DFT (LDA) run on tetragonal La2 Mn2 O3 S2 (space group I4/mmm) finished: net magnetization = 0.0 μB/atom
rMS-RPBEl run on L12 Fe₃Ga finished: net magnetization = 1.8 μB/atom
DFT-PBEsol run on cubic Al1 Ga1 Ti2 (space group Fm3̄m), in the Sc₂GaAl lattice finished: net magnetization = 0.2 μB/atom
MS-PBEl run on orthorhombic Cu3 O4 Zn1 (space group Pmm2) finished: net magnetization = 0.3 μB/atom
DFT-PBEsol run on Fe7Pd (space group Im-3m) finished: net magnetization = 2.3 μB/atom
r²SCAN+SOC run on tetragonal Al1 Cr6 Si1 (space group P4/mmm) (remark: doubtful) finished: net magnetization = 0.6 μB/atom
hybrid DFT (HSE06) run on monoclinic Ba1 Ni1 S4 Sr2 (space group C2/c) (remark: not the ground state) finished: net magnetization = 0.2 μB/atom
N12 run on monoclinic I6 Pb2 V1 (space group C2/m), in the VSn₂I₆ lattice finished: net magnetization = 0.3 μB/atom
PBEsol+SOC run on tetragonal Al4 Ti5 Y1 (space group P4/mmm), in the YSc₅Al₄ lattice finished: net magnetization = 0.3 μB/atom
hybrid DFT (HSE06) run on orthorhombic Mn2 Nb3 Ta1 (space group Fmm2) finished: net magnetization = 0.5 μB/atom
GAM run on rhombohedral cesium hexafluoroosmate(V) (space group R3̄), -1.5% [11̄00] uniaxial strain finished: net magnetization = 0.4 μB/atom
AM05 run on tetragonal Cu3 Fe2 (space group I4/mmm) finished: net magnetization = 1.1 μB/atom